Calculated properties

Tl at the fcc Au Σ7 (321)[$\bar{1}$11] symmetric tilt GB (one solute atom per 0.95 nm²) was studied in r2SCAN (remark: not checked against measurements), where its free-surface segregation energy, ΔE$_{seg}$^FS, relative to substitutional solute in bulk Au, with the solute where cleavage leaves it (negative = segregation favored) equals -1.29 eV.